Simulation summary

## dizirconium silicide (Zr2Si) [I4/mmm, No. 139]
r2SCAN meta-GGA results
formation energy: -0.7 eV/atom
experiment: Zr2Si (tetragonal, I4/mcm): formation enthalpy = -208.5 kJ/mol

## MnUO4 [Imma]
DFT (PBE) results
formation energy: -2.5 eV/atom